{"formula": "Au2BaBiSb(100) surface", "sg": "P4/nmm, tetragonal", "case": "9.9 Å thick layer", "xc": "r2SCAN+rVV10", "density of states N(E) averaged over approximately E_F ± 0.2 eV [states/eV per atom]": 0.342}
{"formula": "CuIn4Ni", "sg": "P4/mmm, tetragonal", "xc": "OFR2", "density of states N(E) averaged over approximately E_F ± 0.2 eV [states/eV per atom]": 0.360}
{"formula": "NiCuAl3", "case": "(11-20) film, about 8 Å thick, with Co for the outermost Al", "xc": "GGA-PBEsol", "density of states N(E) averaged over approximately E_F ± 0.2 eV [states/eV per atom]": 0.762, "DOS spin polarization near E_F [%]": -20.63, "largest local magnetic moment (spin contribution) [μB]": 1.100}
{"formula": "As3In4P", "sg": "R-3m, rhombohedral", "xc": "r2SCAN+D3(BJ)", "density of states N(E) averaged over approximately E_F ± 0.2 eV [states/eV per atom]": 0.518}
{"formula": "Li2N2U(11-20) surface", "sg": "P-3m1, trigonal", "case": "3.4 Å thick layer", "xc": "PBEsol+D4", "density of states N(E) averaged over approximately E_F ± 0.2 eV [states/eV per atom]": 0.937, "DOS spin polarization near E_F [%]": 76.64, "largest local magnetic moment (spin contribution) [μB]": 1.044}
{"formula": "Ni8W(001) surface", "sg": "I4/mmm, tetragonal", "case": "3.5 Å thick layer", "xc": "GGA-PBEsol", "density of states N(E) averaged over approximately E_F ± 0.2 eV [states/eV per atom]": 1.626}
{"formula": "Hf6NiSe2", "sg": "P-62m, hexagonal", "xc": "BLYP", "density of states N(E) averaged over approximately E_F ± 0.2 eV [states/eV per atom]": 0.567}
{"formula": "Mo3Ti4(0001) surface", "sg": "R-3m, rhombohedral", "case": "12.8 Å thick layer", "xc": "r2SCAN+SOC", "density of states N(E) averaged over approximately E_F ± 0.2 eV [states/eV per atom]": 1.413}